Computed values

crystal  symmetry  system  method  remark  result
BiAlSe3  Ama2  -  r2SCAN+rVV10  the crystal is unstable  ΔE for loss of solid elemental Se -0.45 eV per Se atom
CaCu2O2  I4_1/amd  -  DFT (PBE)  -  enthalpy of formation -1.38 eV/atom
Ta2AlC MAX phase  P6_3/mmc  -  DFT (PBE)  -  mean atomic volume 14.5 Å³/atom
Cs3BaBr5  C2/c  -  r2SCAN+rVV10  -  net spin moment 0.00 Bohr magnetons per atom
Mg3NiO4  Pm-3m  transition: Néel  r2SCAN+U fit to orders, Monte Carlo  -  T_N (fit to magnetic configurations) 347 K
CuPdO2  Pmna  -  r2SCAN meta-GGA  -  mean atomic volume 11.6 Å³/atom
TlScTe2  I4/mcm  -  r2SCAN+rVV10  -  ρ 6.27 g/cm^3; decomposition energy (negative if stable) 173 meV per atom; cohesive energy Ec 3.80 eV/atom
CaNiRhP2  I4/mmm  -  r2SCAN meta-GGA  -  net spin moment 0.00 Bohr magnetons per atom